Calculated properties

CaPd2Au4(101) (I4/mmm, #139), 12.7 Å film; rev-vdW-DF2 (remark: doubtful: it includes the strain energy of another functional's geometry); surface formation energy 1.31 J m-2
SrB2MnO6 (R-3, #148), neutral strontium vacancy (V_Sr), 40-atom cell, from the pure elements; r²SCAN+rVV10 (remark: doubtful: it includes the strain energy of another functional's geometry); defect formation enthalpy ΔHf 11.47 eV
In2B2As3Sb(010) (Cm, #8), 5.6 Å film; r²SCAN; density of electronic states g(E) within roughly 0.2 eV on either side of the Fermi level 0.151 states/eV per atom
SrIr5Zn7 (C2, #5), substitutional gold on the zinc site (Au_Zn) (next to 5 Ir, 1 Sr and 4 Zn), 1 in 14; r²SCAN; density of electronic states g(E) within roughly 0.4 eV on either side of the Fermi level 0.559 states/eV per atom
BaRh6Ge4 (P-6m2, #187), neutral germanium vacancy (V_Ge) (10-fold site), 33-atom cell, from the pure elements; r²SCAN+D3(BJ)-ATM; defect formation enthalpy ΔHf 3.28 eV
Be2HgZn3S6(100) (C2, #5), 16.7 Å film; MS1; ionisation energy 6.07 eV
BaCaCuAl (R3m, #160), neutral antisite calcium on the barium sublattice (Ca_Ba), 28-atom cell; r²SCAN; density of electronic states g(E) within roughly 0.4 eV on either side of the Fermi level 0.843 states/eV per atom
V7Ge (I4/mmm, #139); r²SCAN; density of electronic states g(E) within roughly 0.4 eV on either side of the Fermi level 1.165 states/eV per atom
Au4Cu2LiZn2 (C2/m, #12); vdW-DF3-opt1; formation energy from the elements -0.22 eV/atom
LaFeIn5 (P4/mmm, #123), substitutional mercury on the indium site (Hg_In) (12-fold site), 1 in 20; HSE (remark: not the ground state; doubtful: it includes the strain energy of another functional's geometry); substitution energy -0.15 eV
Sc2N (R-3m), (11-20) surface, 6.4 Å film; HSE; theoretical Eg 0.00 eV
La2PbI2 (R-3m, #166), 2D sheet, 2 layers; DFT-LDA; cleaving energy 0.12 J m-2